{"formula": "α-cristobalite SiO2(101) with 4.9 × 10¹⁴ F atoms per cm²", "case": "ligand transfer F* + AlF(CH3)2 → CH3* + AlF2(CH3), which hands CH3 to a top Si atom (originally bonded to 3 O and 1 F), cell area 1.63 nm²", "xc": "r2SCAN+rVV10", "QTAIM charge of the reacting Si atom in the transition state [e]": 3.31, "QTAIM charge of the reacting F atom in the transition state [e]": -0.92, "QTAIM charge of the reacting Al atom in the transition state [e]": 2.50, "QTAIM charge of the reacting C atom in the transition state [e]": -0.85}